Calculated properties

Q: What does vdW-DF2 give for hexafluoroacetylacetone (enol) adsorbed on bare Ru(0001) (molecular adsorption, coverage 0.99 nm⁻²)?
A: The shortest bond from adsorbate O to surface Ru is 2.10 Å.